orthorhombic AgB3O5(210) slab (No. 33) by r2SCAN => surface formation energy 0.67 J/m²
tetragonal Ti21N23 (No. 123) by r2SCAN => mean surface energy of the equilibrium morphology 0.89 J/m², fractional area of the dominant set of symmetry-equivalent faces on the Wulff polyhedron 57 %, flatness of the equilibrium crystal shape 2.7, elongation of the Wulff shape 1, degree of sphericity of the equilibrium crystal habit 0.72, energy of formation for a particle 5 nanometres in size -1.746 eV/atom
orthorhombic LaNi2As2(100) slab (No. 62), NSP calculation by r2SCAN => surface formation energy 1.03 J/m²
CaLa2SnO6 (R-3) by r2SCAN => volume per atom 14.5 A^3/atom